Calculated properties

formula  space group  method  resistivity times mean free path along worst axis [×10⁻¹⁶ Ω m²]
calcium gallium germanide Ca4Ga3Ge  Pmm2  r²SCAN  49.6
lanthanum nickel silver carbide La2NiAgC  P4/mmm  r²SCAN  18.0